First-principles data

Crystal; Symmetry; Theory; Y–neighbour distance averaged over the 12 closest atoms [Å]; Gd–neighbour distance averaged over the 12 closest atoms [Å]
YGdMg10; C2/m, monoclinic; PBEsol; 3.270; 3.274